First-principles data

PBEsol gives LuNiC2 (space group Amm2) a formation energy from the elements of -0.4 eV per atom.

RPBE predicts that La2NiAlO6 (space group C2/m) (remark: doubtful: the gap is so narrow that the bands may be inverted) has a hole conductivity effective mass (directional harmonic mean) of 2.433 m₀.

RPBE predicts that NbTi2W3N6 (space group P3m1) has a N(E) within ~0.4 eV of EF of 0.425 states/eV per atom.

MACE-MPA-0 (machine-learned potential) predicts that a sheet of Sb2S3 (-1.5% biaxial strain in its plane) has a total energy per atom referenced to zero strain of 1.782 meV atom⁻¹ and an avg. in-plane σ2D (tension > 0) of -0.457 N/m.

PET-MAD-S 1.6 (machine-learned potential) predicts that ScYAl2O6 (space group R32) (at 6 GPa) has an atomic volume of 10 A^3/atom.

MACE-MPA-0 (machine-learned potential) predicts that ordered Mg0.75Zn0.25Se (space group C2/m) has a softest optical mode frequency at q = 0 (negative if unstable) of 59.59 1/cm.

rev-vdW-DF2 predicts that WPBr (space group P-6m2) has a N(E) within ~0.2 eV of EF of 0.822 states/eV per atom.

PBE0 predicts that wurtzite InSb (space group P63mc) has a calculated band gap of 0.9 eV. As measured, InSb (cubic, F-43m) has a band gap of 0.18 eV (300 K).